First-principles data

Q: What does DFT (r2SCAN) give for Ir-193 Mossbauer data on FeIrO5 (P-1, No. 2)?
A: The mean isomer shift against Ir metal is 1.25 mm/s.

Task: estimate the DFT (r2SCAN) result for Pd2Au6Ga (P-1, No. 2).
Answer: unscreened plasma energy of free electrons 6.77 eV, least unscreened plasma energy over polarisations 6.46 eV, plasmonic quality −ε1/ε2 at 633 nm 0.64, sunlight absorbed by an opaque piece 31 %, daylight through a 10 nm film 37 % and width of hyperbolic range 0.00 eV

Q: What does DFT (r2SCAN) give for Ni4Pd2Pt (Cmmm, No. 65)?
A: The unscreened plasma energy of free electrons is 5.95 eV, the least unscreened plasma energy over polarisations is 4.81 eV, the plasmonic quality −ε1/ε2 at 633 nm is 0.86, the sunlight absorbed by an opaque piece is 26 %, the daylight through a 10 nm film is 24 % and the width of hyperbolic range is 0.00 eV.

Task: estimate the DFT (r2SCAN) result for CaLaRh4In2 (P-6m2, No. 187).
Answer: computed band gap 0.00 eV